We ran r²SCAN on Zr<sub>8</sub>C<sub>3</sub>O<sub>2</sub> in C2/m, #12 and found that its σ<sub>abs</sub>/V for a small spherical nanoparticle in water at λ = 400–700 nm is 17 μm²/μm³ and its σ<sub>abs</sub>/V for a small spherical nanoparticle in water at λ = 700–1350 nm is 6.5 μm²/μm³.